Calculations on KB5O7(OH)2 in P21/c with r2SCAN meta-GGA yield a dE_g/dP of 107 meV/GPa, a theoretical band-gap deformation potential dE_g/d ln V of -3.83 eV, a theoretical derivative of the smallest direct gap with respect to ln V of -4.37 eV and a bulk modulus (K) of 35.8 GPa.
With r2SCAN meta-GGA, we obtain for W3Al in Pm-3n a NN W–W separation of 2.49 Å and a distance between the nearest tungsten and aluminum atoms of 2.78 Å.
With r2SCAN meta-GGA, we obtain for Ag in Fm-3m an optical dielectric constant (real part, 633 nm) of -18 and an imaginary relative permittivity (2nk) at 633 nm of 1.2.
Calculations on O₁₀Pu₄U in I4/m, No. 87 with HSE06 hybrid DFT yield a theoretical smallest valence-to-conduction band separation at the same k-point of 0.68 eV.